crystal  functional  remark  log₁₀(doping limit/cm⁻³)
SnSe:Tl ([Tl] = 10^18.5 cm⁻³, growth temperature 360 °C, anion share 1)  VASP (PBEsol with hybrid band edges)  in holes, at the solubility limit  20.16
GaAs–AlAs alloy (25% AlAs) with beryllium and tellurium doping levels of 10^18.6 and 10^17.55 cm⁻³, respectively, grown at 400 °C (anion share 1, hydrogen pressure 10^−1 bar) and post-annealed at 400 °C  Ours   (r²SCAN)  in holes, at the solubility limit  18.55